formula; space group; case; theory; remark; net magnetic moment [μB per atom]; measured
Mn2RuAuSb2; P-4m2, no. 115; uniaxial strain ∥ [110]: +3%, transverse dimensions constant; PBEsol+SOC; -; 1.19; -
Ru3RhCo6; P3m1, no. 156; uniaxial strain ∥ [1-100]: +4.5%, transverse dimensions constant; DFT (r2SCAN); -; 1.10; -
Mn2S3; R-3c, no. 167; -; HSE12; -; 0.00; -
Cr2Co3; I4/mmm, no. 139; under 20 GPa; MS-PBEl; doubtful; 0.36; -
PdNiF6; R-3, no. 148; parallel spins; AM05; -; 0.25; PdNiF6 (LiSbF6 type, R-3): saturation moment per atom = 0.177 μB (4.2 K, magnetization vs 1/H)
Cu2ZnVS4; I-42m, no. 121; -; DFT (PBEsol); doubtful: it relaxed to a cell whose proportions differ from the given one's by over 8%; 0.12; -
Zr3Co8In; P3m1, no. 156; FM; hybrid DFT (HSE06); -; 1.05; -
Mg2ScNi9; R-3m, no. 166; -; MS1; -; 0.24; -